Computed values

Within optB88-vdW//rev-vdW-DF2, the reaction RuCl2(CO)3(g) → Ru(s) + Cl2(g) + 3 CO(g) (remark: this method missed its lab check, putting depositions too far uphill) is found to have a reaction energy (electronic) of 3.96 eV, a reaction free energy at 200 °C with each gas at 1 bar of 1.85 eV, a reaction free energy at 300 °C with each gas at 1 bar of 1.45 eV and a reaction free energy at 400 °C with each gas at 1 bar of 1.06 eV.

Within optB88-vdW//rev-vdW-DF2, the reaction MoI4(g) + 4/3 NH3(g) → Mo(s) + 2/3 N2(g) + 4 HI(g) (remark: this method missed its lab check, putting depositions too far uphill) is found to have a reaction energy (electronic) of 2.30 eV, a reaction free energy at 200 °C with each gas at 1 bar of 0.43 eV, a reaction free energy at 300 °C with each gas at 1 bar of 0.15 eV and a reaction free energy at 400 °C with each gas at 1 bar of -0.14 eV.